According to GGA-PBEsol, the band of the rock of CH3 bonded to C (mixed with the twist of CH2 bonded to C and Zn; 2 modes per cell) at the reacting site after the step Hf-O-H* + ZnEt2 → Hf-O-ZnEt* + C2H6 (earlier: HfCl4 binds at O-H and loses Cl as HCl, then H2O replaces the grafted group's Cl with OH, releasing HCl (three times)) on Q³ α-cristobalite SiO2(101) surface (4.9 SiOH nm⁻²) (simulation cell of 1.6 nm²) (remark: not checked against measurements; another conformer than in r2SCAN+rVV10; the product may have lower forms) has an absolute IR intensity A per cell (E-field perpendicular to the surface) of 17 km/mol.